Q: What does r2SCAN give for tetragonal PtVO4 [No. 109]?
A: The shear modulus is 106 GPa and the Young's modulus is 280 GPa.

Q: What does r2SCAN give for hexagonal Ho5Ni19P12 [No. 189]?
A: The shear modulus is 77 GPa and the Young's modulus is 203 GPa.

Task: estimate the r2SCAN result for Hf5TiC6 [C2/m].
Answer: shear modulus 191 GPa and Young's modulus 455 GPa

Q: What does r2SCAN give for scheelite-type SrMoO4 [No. 88]?
A: The shear modulus is 36 GPa and the Young's modulus is 92 GPa.
When it is measured, the shear modulus is 33.4 GPa (Hill average from single-crystal elastic constants, ultrasonic pulse) and the Young's modulus is 87 GPa.

Task: estimate the r2SCAN result for orthorhombic CePdSn [No. 62].
Answer: shear modulus 33 GPa and Young's modulus 86.2 GPa

Q: What does r2SCAN give for orthorhombic CaCo3Si2 [No. 74]?
A: The shear modulus is 94 GPa and the Young's modulus is 231 GPa.

Q: What does r²SCAN+rVV10 give for monoclinic CsSnCl3 [P21/c]?
A: The shear modulus is 5 GPa and the Young's modulus is 14 GPa.

Task: estimate the r2SCAN result for orthorhombic Ti4In2C [No. 58].
Answer: shear modulus 57 GPa and Young's modulus 146 GPa